Compound; System; Functional; Remark; Isotropic component of the ¹⁷⁷Hf hyperfine tensor [MHz]; Axial part (A∥ − A_iso)/2 of the ¹⁷⁷Hf hyperfine tensor [MHz]
monoclinic HfO2; yttrium on the hafnium site complexed with tantalum on the hafnium site, charge -1, spin 1/2, about C1 symmetry, nucleus: Hf with 7 O at 2.06 to 2.25 Å, 3.43 Å from the atom with the most spin; DD-PBE0 on HSE06 geometries; "hardly checked against measurements for such a metal; the isotropic part lacks core polarization"; 11.2; 0.31
zircon-type HfSiO4; yttrium on the hafnium site complexed with aluminum on the silicon site, charge -1, spin 1/2, about Cs symmetry, nucleus: Hf with 8 O at 2.11 to 2.27 Å, 4.27 Å from the atom with the most spin; DD-PBE0 on HSE06 geometries; the isotropic part lacks core polarization; -1.06; 0.11